Task: estimate the SevenNet-0 (machine-learned potential) result for Ta2Ru4CuNi [No. 123].
Answer: lowest zone-center optical phonon frequency (negative if imaginary) 59.19 1/cm

Task: estimate the GGA-PBEsol result for KTlHg2Sb2 [P-3m1] (remark: doubtful: it relaxed to a cell whose proportions differ from the given one's by over 8%).
Answer: lowest zone-center optical phonon frequency (negative if imaginary) -25.93 1/cm